DFT results

- SnGeSb$_{2}$Te$_{5}$ in #8, -1% uniaxial deformation along [001]: r2SCAN meta-GGA elastic strain energy 0.421 meV/atom, applied uniaxial stress (σ > 0 for tension) -0.375 GPa
- GeSiN$_{2}$O in #8, +3% uniaxial deformation along [010]: GGA-PBE (remark: doubtful) elastic strain energy 7.264 meV/atom
- InGaSe2 in P-3m1, -1.2% biaxial strain in the (0001) plane: PET-OMAD-S+D3(BJ) (machine-learned potential) elastic strain energy 2.259 meV/atom, average in-plane normal stress (+ tensile, − compressive) -1.248 GPa
- Cd$_{3}$ZnSe$_{4}$ in #8, -1% (010) biaxial strain: Stillinger-Weber (force field) elastic strain energy 1.866 meV/atom, average in-plane normal stress (+ tensile, − compressive) -1.139 GPa
- Ag$_{6}$InSn in #123, +1% (001) biaxial strain: PET-OMat-S (machine-learned potential) elastic strain energy 0.253 meV/atom, average in-plane normal stress (+ tensile, − compressive) 0.173 GPa
- Ba$_{2}$LaTaO$_{6}$ in #12, +1% (001) biaxial strain: PET-MAD-S 1.6 (machine-learned potential) elastic strain energy 1.666 meV/atom, average in-plane normal stress (+ tensile, − compressive) 1.664 GPa
- berndtite (SnS$_{2}$) in #164, -0.8% (0001) biaxial strain: PBE+D3 elastic strain energy 1.540 meV/atom, average in-plane normal stress (+ tensile, − compressive) -1.200 GPa
- KGdCr2O6 in P4/mmm, -4.5% biaxial strain in the (001) plane: PET-OMat-S (machine-learned potential) elastic strain energy 36.89 meV/atom, average in-plane normal stress (+ tensile, − compressive) -12.80 GPa
- t-HfO$_{2}$, shear strain of +3% between the [100] and [001] directions: GGA-PBE elastic strain energy 0.197 meV/atom, shear stress 0.189 GPa
- Y$_{2}$C$_{2}$IBr, 2D sheet, uniaxially strained in-plane by -1.5%, normal to a shortest lattice vector: SevenNet-l3i5 (machine-learned potential) elastic strain energy 0.651 meV/atom, 2D uniaxial stress σ (positive in tension) -0.604 N/m
- CoPt2Cu2 in R3m, +3% uniaxial strain along [11-20]: EAM (force field) elastic strain energy 4.212 meV/atom, applied uniaxial stress (σ > 0 for tension) 3.442 GPa
- NiSi in #59, +2.4% [010] uniaxial strain, lateral dimensions fixed: MACE-MPA-0 (machine-learned potential) (remark: doubtful: it relaxed to a cell whose proportions differ from the given one's by over 8%) elastic strain energy 4.223 meV/atom, applied uniaxial stress (σ > 0 for tension) 4.749 GPa